As measured, Cu2S4SiZn (Pmn21) has a band gap of 3.25 eV (orthorhombic, wurtzite-derived). At the GW (G₀W₀@r²SCAN) level, orthorhombic Cu$_2$S$_4$SiZn shows a calculated band gap of 2.28 eV.
According to sX-LDA, PbS$_2$ [Pnnm, #58] has a calculated band gap of 0.69 eV.
At the HSE06+D3 level, As$_2$F$_2$O$_6$Zr [P-3m1, #164] (at 2 GPa) shows a calculated band gap of 5.79 eV.
According to r²SCAN+rVV10, CaZr2TeO8 [Cmmm] (-3% biaxial strain in the (001) plane) has a calculated band gap of 3.29 eV.